{"compound": "Cu-doped Σ3 (112)[1-10] symmetric tilt grain boundary of fcc Ir", "system": "solute concentration per unit boundary area: 1.38 nm⁻²", "method": "RPBE", "remark": "the same calculation in r2SCAN missed its lab check", "segregation energy at the most stable site, relative to the most stable site in bulk Ir (negative = bound) [eV]": -0.19}
{"compound": "RuAl", "space_group": "#221", "system": "unsupported (110) film with a thickness of 0.21 nm, made, 1 monolayer, 300 K, transport along [1-10]", "method": "r²SCAN", "remark": "not checked against measurements; magnetic here, unlike the bulk, perhaps spuriously", "ballistic conductance per unit width G/W [G₀/nm]": 4.41, "G_ballistic/A [×10¹⁵ S/m²]": 1.62, "area-normalized ballistic conductance relative to bulk": 1.19, "ratio of electrical conductivity to that of the bulk for a common constant relaxation time": 1.77, "majority-spin ballistic conductance fraction G_maj/(G_maj + G_min) [%]": 44}
{"compound": "amorphous In-Ga-Zn oxide (In:Ga:Zn = 1:3:6)", "system": "Zn atom (bonded to 4 O at 1.89 to 2.03 Å) (the lower in coupling of 2 such), defect-free, quenched sample 3", "method": "HSE06 on r2SCAN geometries", "remark": "such values missed their lab check; a learned potential made the glass", "QCC C_Q for Zn-67 [MHz]": -23.3}
{"compound": "Si28B6P4O75 glass (a borophosphosilicate with Si, B and P in the atomic proportions 14:3:2)", "system": "reaction B-O + H2O → B-OH + H-O of one molecule with one B-O bond, attack on B in one BO3 unit, breaking a representative 1.37 Å bond to the O that bridges 1 B and 1 Si at 138°", "method": "PBE0-D3(BJ) on r2SCAN+rVV10 geometries", "remark": "not checked against measurements; the glass is a bond-switching model", "ΔE(free molecule + empty glass → pre-reaction complex) [eV]": -0.44}
{"compound": "SrMoO3/t-KNbO3 (P4mm)/SrMoO3 (001) junction with SrO-terminated electrodes at zero bias (short circuit)", "system": "abrupt interfaces, cubic-phase perovskite SrMoO3 strained to match a single-domain, NbO2-terminated film of 17 cation planes", "method": "TASK on r2SCAN+rVV10 geometries", "remark": "not checked against measurements; sensitive to the k-mesh; carriers spilled into the film in r2SCAN+rVV10, so barriers and fields reflect a pinned band edge, not the interface; rough, as the potential in the film isn't linear", "out-of-plane internal field E_int in the film (positive if parallel to the polarization) [MV/cm]": 0.0}
{"compound": "AlAs", "space_group": "#216", "system": "1/2[1-10](111) slip, shuffle set, p = 10×10²⁰ cm⁻³", "method": "LDA on r2SCAN geometries", "remark": "not checked against measurements", "unstable stacking fault energy γ_usf with in-plane relaxation also allowed [mJ/m²]": 879}
{"compound": "Br-doped ZnO (P63mc, 6.25% of O sites substituted, 2.6×10²¹ cm⁻³)", "system": "neutral dopants arranged periodically, fixed undoped r2SCAN cell, without spin-orbit interaction", "method": "HSE06 on r2SCAN geometries", "remark": "this method missed its lab check; the Fermi level is uncertain", "EF relative to the VB edge [eV]": 4.025, "blue shift of the absorption edge [eV]": 1.750}
{"compound": "alpha-Al2O3", "space_group": "R-3c", "system": "vacancy of Al next to interstitial H, in its lowest form at each charge", "method": "HSE06", "remark": "the supercell may bias an open shell's anisotropy; not checked against measurements", "E_f(strained) − E_f(unstrained) for q = -1 at EF = E_VBM, hydrostatic ΔV/V0 = -1.5% [meV]": 85, "E_f(strained) − E_f(unstrained) for q = -1 at EF = E_VBM, hydrostatic ΔV/V0 = +1.5% [meV]": -97, "change in defect formation energy at -2% biaxial strain in the (001) plane for charge state -1, with the Fermi level at the VBM [meV]": -31, "change in defect formation energy at +2% biaxial strain in the (001) plane for charge state -1, with the Fermi level at the VBM [meV]": -334, "change in defect formation energy at -1% strain under uniaxial stress along [100] for charge state -1, most favorable orientation, Fermi level at the VBM [meV]": -14, "change in defect formation energy at +1% strain under uniaxial stress along [100] for charge state -1, most favorable orientation, Fermi level at the VBM [meV]": -64}
{"compound": "reaction CoCl* → Co* + Cl* on Si-terminated CoSi2(111) precovered with 16.1 Si per nm²", "system": "in-plane cell area 1.12 nm²", "method": "RPBE//rev-vdW-DF2", "remark": "this method puts whole depositions too far uphill", "energy of reaction with all species adsorbed separately [eV]": 0.04}
{"compound": "amorphous SiO2 surface with an OH density of 4.1 nm⁻²", "system": "reaction [C4H9O3P]H* + RuCp2 → [C4H9O3P]Ru(C5H5)* + CpH (RuCp2 = bis(cyclopentadienyl)ruthenium) at a full inhibitor layer of butylphosphonic acid (bound by BuPO3H2 + OH* → PC4H10O3* + H2O; 3.4 per nm²), A = 1.45 nm² per cell", "method": "HSE06-D3(BJ)//r2SCAN+rVV10", "remark": "not checked against measurements; one patch of a glass that a learned potential made; the slab has a lower form", "apparent barrier (transition state vs. separated reactants) [eV]": 2.03, "ΔE‡ (from the adsorbed state) [eV]": 2.83, "reaction energy to the adsorbed products, relative to the separated reactants [eV]": 0.89, "E(separated products) − E(separated reactants) [eV]": 1.78}
{"compound": "amorphous InGaZnO4 bearing 6.9 OH per nm², with adsorbed N2", "system": "molecular adsorption, coverage 0.86 nm⁻²", "method": "RPBE-D3//r2SCAN+rVV10", "remark": "not checked against measurements; one small patch, and a learned potential made the glass; the surface is metastable, as it has a lower form", "adsorption energy, defined as E(adsorbate/surface) − E(surface) − E(free adsorbate) [eV]": -0.19}
{"compound": "the gas-phase ion-pair formation e⁻ + HfF(NMe2)2 → Hf(NMe2)2⁺ + F⁻ + e⁻", "method": "ωB97M-V//ωB97X-D3(BJ)", "remark": "not checked against measurements", "Eth (thermochemical, 0 K) [eV]": 9.19}
{"compound": "cubic BAs", "space_group": "#216", "system": "B-site vacancy, total magnetic moment 2 μB for q = -1 and 1 μB for q = -2", "method": "r²SCAN", "remark": "the spin is unsure; such values missed their lab check", "reorganization energy in charge state -1, from the optimized geometry of charge state -2 [eV]": 0.08, "Huang–Rhys factor S for relaxation in charge state -1 from the geometry of charge state -2": 3.7, "accepting-mode phonon energy ħΩ for charge state -1, along the -1/-2 configuration coordinate [meV]": 22, "reorganization energy in charge state -2, from the optimized geometry of charge state -1 [eV]": 0.08, "Huang–Rhys factor S for relaxation in charge state -2 from the geometry of charge state -1": 3.9, "accepting-mode phonon energy ħΩ for charge state -2, along the -1/-2 configuration coordinate [meV]": 21}
{"compound": "reaction Cu(CH3C(O)CHC(CH2)O)(acac)* → Cu(acac)* + CH3C(O)CHC(CH2)O* on Al-terminated θ-CuAl2(001)", "system": "acac: acetylacetonate", "method": "optB88-vdW//rev-vdW-DF2", "remark": "the same calculation in rev-vdW-DF2 missed its lab check; the surface itself rearranges; a bond is so stretched that an adsorbate may be little more than its pieces", "activation energy from the adsorbed reactant [eV]": 0.47}
{"compound": "dissociative electron capture by gaseous ZrF3Cl to give ZrF3⁻ and atomic chlorine", "method": "PBE0-D3(BJ)//ωB97X-D3(BJ)", "remark": "not checked against measurements", "Eth (thermochemical, 0 K) [eV]": 4.14}
{"compound": "AlN(10-10), with one OH on each top Al and one H on each top N, after adsorbing 1.1 HCl per nm²", "system": "surface area of 0.93 nm² per cell", "method": "HSE06//r2SCAN+rVV10", "remark": "the starting surface has a lower form", "HOMO level of the slab's upper half relative to vacuum [eV]": -7.89, "E_CBM − E_vac for the slab's top half [eV]": -2.00}
{"compound": "gas-phase dissociation Rh(EtCp)(CO)⁺ → Rh(EtCp) + CO⁺", "method": "ωB97M-V//ωB97X-D3(BJ)", "remark": "not checked against measurements", "reaction energy for dissociation at 0 K [eV]": 9.46}
{"compound": "β-Si3N4(0001) surface terminated with 6.0 NH2 and 6.0 NH per nm²", "system": "band of the bend of NH bonded to two Si (the 4th highest in wavenumber of 4 such; one mode per cell) at the reacting site after the step N-HfCl3* + NH3 → N-HfCl2(NH2)* + HCl (earlier: HfCl4 binds at N-H and loses Cl as HCl), in-plane cell area of 1.5 nm²", "method": "PBEsol", "remark": "such values missed their lab check in r2SCAN+rVV10; the product may have lower forms; less sure, as it couples to atoms that were held", "ν̃_harm [cm^-1]": 705}
{"compound": "reaction Rh(acac)3* → Rh(acac)2* + acac* on Al/Rh-terminated RhAl(110)", "system": "acac: acetylacetonate", "method": "harmonic transition-state theory on RPBE//rev-vdW-DF2", "remark": "DFT didn't follow the whole path; the reactant is unbound in this method, so this means little", "base-10 logarithm of the forward reaction rate constant in s⁻¹ at 200 °C": 3.2, "base-10 logarithm of the forward reaction rate constant in s⁻¹ at 300 °C": 4.9, "base-10 logarithm of the forward reaction rate constant in s⁻¹ at 400 °C": 6.1}
{"compound": "bond scission of adsorbed CH2 that gives CH* and H* on ruthenium (10-11)", "method": "rev-vdW-DF2", "breaking C-H bond distance at the TS [Å]": 1.45, "absolute value of the transition-state imaginary frequency, frozen slab [cm^-1]": 679, "net atomic Bader charges summed over the adsorbate in the transition state [e]": -0.57, "ΔE_ZPE‡ for the forward reaction [eV]": -0.08}
{"compound": "diamond cubic Si", "space_group": "Fd-3m", "system": "Re on Si's site, net spin 1 μB at charge 0 and 0 μB at charge -1", "method": "HISS", "remark": "from an extrapolated curve; such barriers missed their lab check, and real ones can be far lower", "classical hole capture barrier at charge -1 from the configuration coordinate diagram [eV]": 2.28}
{"compound": "bixbyite In2O3", "system": "C incorporated on the O sublattice neighboring C incorporated on the O sublattice, charge +4, C1 symmetry, local vibrational mode: the 4th highest of 6 found about its light atoms", "method": "r²SCAN", "remark": "its lab check passed, but had no case like this; further local modes may be missing", "¹²C→¹³C isotope shift of the harmonic frequency with both defect C atoms substituted [cm^-1]": -26.4}
{"compound": "a regular Al-O bond near the interface of amorphous Al2O3 on amorphous InGa3Zn2O8", "system": "0.1 Å into the amorphous InGa3Zn2O8 from interface 1, total charge 0, reaction: among the atoms of Al-O + H2, a step that breaks In-O and H-H and forms In-H, Zn-O and O-H", "method": "r2SCAN + harmonic transition-state theory", "remark": "one path at one site in one model; a more direct path may be much lower; only H's modes are counted; no tunnelling; not checked against measurements", "deuterium kinetic isotope effect (kH/kD) on the forward rate constant at 125 °C": 3.0, "deuterium kinetic isotope effect (kH/kD) on the forward rate constant at 400 °C": 2.3}
{"compound": "tetragonal PbTiO3", "space_group": "#99", "system": "Zn incorporated on the Pb sublattice", "method": "r2SCAN with HSE06 band edges + a polaron self-interaction correction", "remark": "may be too deep; the host's gap is unsure", "trap level Et − Ev (+/0) [eV]": 0.14, "trap depth Ec − Et (+/0) [eV]": 2.92}
{"compound": "gas-phase reaction PMe2(tBu) → PMe2 + tBu", "method": "ωB97M(2)//PBE0-D3(BJ)", "BDE at 298 K [kJ mol⁻¹]": 286.1}
{"compound": "the gas-phase dissociative electron attachment e⁻ + HNEt2 → NEt2 + H⁻", "system": "parent molecule: diethylamine", "method": "CCSD(T)//ωB97X-D3(BJ)", "remark": "not checked against measurements", "Eth (thermochemical, 0 K) [eV]": 3.25}
{"compound": "benzene adsorbed on a free monolayer of MoS2", "system": "coverage 0.72 per nm², intact", "method": "rev-vdW-DF2//r2SCAN+rVV10", "remark": "not checked against measurements", "adsorption energy, defined as E(adsorbate/surface) − E(surface) − E(free adsorbate) [eV]": -0.48}
{"compound": "gas-phase electron–GeBr2I collision process yielding the GeBr2⁺ fragment ion, a neutral I atom and 2 free electrons", "method": "ωB97M-V//ωB97X-D3(BJ)", "remark": "not checked against measurements", "Eth (thermochemical, 0 K) [eV]": 10.40}
{"compound": "gas-phase dipolar dissociation e⁻ + GaCl → Ga⁺ + Cl⁻ + e⁻", "method": "CCSD(T)//ωB97X-D3(BJ)", "remark": "not checked against measurements", "Eth (thermochemical, 0 K) [eV]": 7.16}
{"compound": "amorphous In-Ga-Zn oxide (In:Ga:Zn = 4:2:3)", "system": "Zn atom (with a share of the trapped electrons; neighbours O at 1.93, 2.00 and 2.08 Å; nearest metal In at 2.52 Å; 1.8 Å from the defect) at an O vacancy holding one H (charge -1; as H on metal; the missing O was bonded to 1 In, 1 Ga and 1 Zn; nearest metals Zn at 1.8 Å, In at 1.8 Å, In at 2.8 Å, In at 2.9 Å and Ga at 3.1 Å)", "method": "LAK ΔSCF on r2SCAN geometries", "remark": "not checked against measurements; a learned potential made the glass; metals trap two of the electrons, and in HSE06 such forms are almost never as stable as charge +1; without the cell's charged background, about 0.2 eV higher per unit of positive charge", "Zn 2p core-level binding energy shift relative to the Zn average in the defect-free film [eV]": -0.18}
{"compound": "zinc-blende GeSi", "space_group": "#216", "system": "Ir incorporated on the Ge sublattice", "method": "DD-RSH-CAM", "remark": "not converged with the cell's size; unreliable, as a larger cell changes the relaxation energy greatly", "average phonon energy for hole capture in charge state -1 [meV]": 30}
{"compound": "sinoite (Si2N2O)", "system": "Sb incorporated on the Si sublattice, charge -1, atom: O with 1 Si at 1.63 Å and 1 Sb at 2.07 Å, 2.1 Å from the defect", "method": "r²SCAN", "net Bader charge on O in the ground state [e]": -1.51, "O Bader charge variation ΔQ with respect to the perfect lattice [e]": 0.13}